Simulation summary

Na2AgHgF8 (space group P-1)
functional: r²SCAN
nearest neighbours (Ag–F): 1.93 Å
nearest neighbours (Hg–F): 2.06 Å
nearest neighbours (Na–F): 2.33 Å

Chevrel phase Mo6CdS8
functional: r²SCAN
unscreened plasma energy of free electrons: 1.75 eV
least unscreened plasma energy over polarisations: 1.67 eV
lowest plasmon: 21.99 eV
sunlight absorbed by an opaque piece: 59 %
daylight through a 10 nm film: 31 %
width of hyperbolic range: 0.00 eV

YEuLiS3 (space group C2/m)
functional: HSE
calculated least direct gap: 0.90 eV

Al2Cu3Ca (space group P6/mmm)
functional: r²SCAN
plasma frequency: 5.63 eV
rms Fermi velocity: 7.53 ×10⁵ m/s
resistivity times mean free path: 12.7 ×10⁻¹⁶ Ω m²
lowest plasma frequency: 4.99 eV
highest plasma frequency: 6.75 eV
resistivity times mean free path along best axis: 10.1 ×10⁻¹⁶ Ω m²

NbTa3C2As2 (space group P3m1)
functional: r²SCAN
states at Fermi level with spin-orbit coupling: 0.30 per eV per atom

Zn2RuLa8 (space group C2/m), 99Ru Mössbauer spectroscopy
functional: r²SCAN
isomer shift against Ru metal (Ru): 0.20 mm/s
quadrupole coupling (Ru): 0.96 mm/s
field gradient Vzz (Ru): 12.4 ×10²¹ V/m²
field gradient's asymmetry (Ru): 0.87

Al9RhBa (space group P63/mmc)
functional: r²SCAN
nearest neighbours (Rh–Al): 2.53 Å
nearest neighbours (Ba–Al): 3.41 Å

Y2CS (space group P63/mmc)
functional: HSE
calculated band gap: 0.67 eV

K3La3CeSe8 (space group R-3m)
functional: r2SCAN+rVV10
electron density of states mass: 29 m_e
effective density of conduction states at 300 K: 3.8e+21 per cm³
distance to the next conduction band: 0.15 eV
hole mass: 2.7 m_e
hole density of states mass: 6.5 m_e
effective density of valence states at 300 K: 4.2e+20 per cm³

In6Mg5Y (space group Immm)
functional: r²SCAN
resistivity times mean free path along worst axis: 13.7 ×10⁻¹⁶ Ω m²

Pt2Sc6C (space group P21/c)
functional: r²SCAN
mean Bader basin volume (Sc): 12.7 Å³
mean Bader basin volume (Pt): 38.0 Å³
mean Bader basin volume (C): 17.0 Å³

Zn2AgRh (space group P4/mmm)
functional: r²SCAN
elastic constant (C11): 223 GPa
elastic constant (C12): 108 GPa
elastic constant (C13): 133 GPa
elastic constant (C33): 179 GPa
elastic constant (C44): 88.6 GPa
elastic constant (C66): 76.2 GPa

PdTaGe (space group Pnma)
functional: r²SCAN
states at the Fermi level per eV per atom of its element (Ta 5d): 0.85
states at the Fermi level per eV per atom of its element (Pd 4d): 0.35
states at the Fermi level per eV per atom of its element (Ge 4s): 0.012
states at the Fermi level per eV per atom of its element (Ge 4p): 0.22

Zr2LiTe4 (space group C2/m)
functional: r2SCAN+rVV10
energy of formation: -1.11 eV/atom

CaNaAs (space group Pnma)
functional: r²SCAN
electron mass (along b): 0.21 m_e
electron mass (along c): 0.25 m_e
electron mass (along a): 0.35 m_e

PdSr6P2N (space group P21/c)
functional: r2SCAN+rVV10 shifted to the HSE06 gap
refractive index at long wavelengths: 3.50
electronic permittivity: 12.2
refractive index at 589 nm: 3.39
birefringence at long wavelengths: 0.269
birefringence at 589 nm: 0.468
onset of direct absorption at 1 per μm: 0.50 eV

SnPdSrGe2 (space group I4mm)
functional: r²SCAN
quadrupole coupling size (Ge): 43.8 MHz
highest NQR line (Ge): 7.27 MHz

Pd4HfMg3 (space group I4/mmm)
functional: r²SCAN
resistivity times mean free path along worst axis: 10.3 ×10⁻¹⁶ Ω m²

Cu2Pd3Sc (space group Cmmm)
functional: r²SCAN
energy of formation: -0.49 eV/atom

SnPtMg2La (space group I4mm), 119Sn Mössbauer spectroscopy
functional: r²SCAN
isomer shift against CaSnO3 or SnO2 (Sn): 1.83 mm/s
quadrupole splitting (Sn): -0.68 mm/s
field gradient Vzz (Sn): 8.23 ×10²¹ V/m²
field gradient's asymmetry (Sn): 0.00

Rb2PbZnO4 (space group I-4)
functional: HSE
calculated least direct gap: 2.27 eV
calculated band gap with spin-orbit coupling: 2.29 eV
calculated least direct gap with spin-orbit coupling: 2.29 eV

Rb3AsF6Cl2 (space group C2/m)
functional: r²SCAN
electron density of states mass: 1.0 m_e
effective density of conduction states at 300 K: 2.5e+19 per cm³
distance to the next conduction band: 1.61 eV
hole mass: 6.2 m_e
hole density of states mass: 5.8 m_e
effective density of valence states at 300 K: 3.5e+20 per cm³

Nb2CrCaN4 (space group Cmcm)
functional: r²SCAN
states at the Fermi level per eV per atom of its element (Ca 3d): 0.10
states at the Fermi level per eV per atom of its element (Cr 3d): 0.78
states at the Fermi level per eV per atom of its element (Nb 4d): 0.39
states at the Fermi level per eV per atom of its element (N 2p): 0.12

Y3CuSe6 (space group P21/m)
functional: HSE
calculated least direct gap: 1.47 eV
calculated band gap with spin-orbit coupling: 1.46 eV